Simulation summary

Q: What does ωB97M-V with measured sublimation enthalpies give for the reaction Co(iPr-amd)2(g) → Co(s) + 3/2 HiPr-amd(g) + 1/2 CH3CH(CH3)NCCH2(g) + 1/2 CH3CN(g) + 1/4 C2H4(g) (HiPr-amd: N,N'-diisopropylacetamidine, iPr-amd: N,N'-diisopropylacetamidinate) (remark: this method missed its lab check)?
A: The change in enthalpy on reaction, ΔH, at 298 K is 0.55 eV.

Task: estimate the DFT-r2SCAN result for Ga on Mo's site in amorphous MoN (mean over sites) (remark: not checked against measurements; a learned potential made the glass; other atoms move most in some hops; only 2 sites gave a value; sites were chosen for an easy hop of the host's atom).
Answer: activation barrier for a jump into an adjacent vacant Mo site 0.66 eV

Task: estimate the HSE06 ΔSCF result for an O atom (bonded to 3 Si at 1.76 to 1.79 Å; 4.5 Å from the defect's centre; 5.4 Å into the amorphous SiO2 from the interface at the Si face (0001) of 4H-SiC) at an O vacancy (charge +2; 2.3 Å into the amorphous SiO2 from the interface at the C face (000-1) of 4H-SiC) in a stack of nitrided SiO2 on the polar faces of 4H-SiC (remark: atoms' shifts narrowly missed their lab check; one small model of the interface; not converged with the cell's size).
Answer: O 1s XPS peak shift toward higher binding energy from the average position inside the amorphous SiO2 before the defect is introduced 3.39 eV

Task: estimate the optB88-vdW//rev-vdW-DF2 result for Si2H6* on Si-terminated Mo3Si(110) precovered with 8.9 Si*/nm² (surface cell area 1.35 nm²) (remark: the same calculation in rev-vdW-DF2 missed its lab check on clean surfaces).
Answer: Ead (negative = bound) -0.56 eV

Task: estimate the HISS result for a missing Si atom close to the Si4O5N2/Si(001) heterointerface (depth 0.6 Å in Si (interface 2), 2 O + 2 Si coordination) (remark: one site in one model; includes a wider rearrangement of the stack; the carrier is trapped on other atoms nearby; its rebonding leaves an atom further out short of a bond; the same calculation in HSE06 missed its lab check).
Answer: U_eff = E(q+1) + E(q−1) − 2E(q) at q = +1 -0.15 eV

Q: What does RPBE give for platinum dialuminide in #225 (fluorite phase, relaxed tensile test along [100], constant confining pressure of 8 GPa, σ and ε referenced to the hydrostatically compressed crystal) (remark: past the first instability in r2SCAN)?
A: The tensile stress (true) at 10% extension is 7.16 GPa, the tensile stress (true) at 12.5% extension is 8.62 GPa, the tensile stress (true) at 15% extension is 10.5 GPa, the tensile stress (true) at 17.5% extension is 12.3 GPa, the tensile stress (true) at 20% extension is 14.6 GPa and the tensile stress (true) at 22.5% extension is 17.0 GPa.

Task: estimate the harmonic transition-state theory on r2SCAN+rVV10//rev-vdW-DF2 result for the reaction NiCp(NO)* → Ni(Cp)* + NO* on Ni/Si-terminated NiSi(111) precovered with 4.3 I per nm² (1.16 nm² cell) (remark: the same calculation in rev-vdW-DF2 missed its lab check on clean surfaces' barriers; the layer rearranges into a higher form than its reference, and a lower one may exist; a lower path, on which other bonds change too, may exist; may be too fast, as any rise to the separated fragments isn't counted).
Answer: log10 of the forward rate constant in s⁻¹ at 200 °C 6.7, log10 of the forward rate constant in s⁻¹ at 300 °C 7.7, log10 of the forward rate constant in s⁻¹ at 400 °C 8.4 and common logarithm of the reaction probability per surface collision from the gas phase at 300 °C, layer blocking not included 0.0

Task: estimate the DFT-r2SCAN result for interstitial Au in Ta5N6 in #193.
Answer: Au Bader charge 0.27 e, μ(Au) 0 μB, trace of the relaxation volume tensor 17.8 Å3 and shortest gold-nitrogen distance 1.93 Å

Q: What does LC-ωPBE-D3(BJ)/SMD//B3LYP-D4 with no outer waters and a literature proton hydration energy give for the acid dissociation [Y(SO4)(H2O)7]⁺ ⇌ [Y(SO4)(OH)(H2O)6] + H⁺ in water (ligand, in any protonation state: sulfate) (remark: the same calculation in ωB97M-V/SMD missed its lab check; the method's mean absolute error on like measurements is 4.1 log units)?
A: The pKa value at 25 °C is 11.3.

Task: estimate the r2SCAN molecular dynamics result for the recoil ejection of HfCl4 from the surface of amorphous HfO2 with 6.7 OH per nm², then modified (OH replaced by Cl: 6.7 per nm²) (kick along the outward normal to the group HfCl4 as a whole with ligands that it shared with its neighbours, which has 2 Hf-O and 4 Cl-Hf bonds to the surface and whose Hf lies 2.37 Å below the highest atom, 1.19 nm² cell at 0 K, one trajectory after a recoil of 11.8 eV) (remark: a learned potential made the glass).
Answer: magnetization integrated over the atomic spheres of the HfCl4 at 305.03 fs 0.00 μB

Q: What does r2SCAN+rVV10 give for flat-held layered hexagonal Zn0.67Mg0.33O containing S substituents on 8.33% of anion sites (0 GPa, Zn32Mg16O44S4 quasirandom supercell, single configuration) (remark: not checked against measurements)?
A: The lattice constant a is 3.474 Å and the lattice parameter c is 4.490 Å.

Task: estimate the DD-RSH-CAM result for Ta on Zn's site in MgZnO2 in Pmc21 (an ordered alloy) (remark: a lower state may be missing).
Answer: PL band width W(300 K) for hole capture by the +2 state 0.54 eV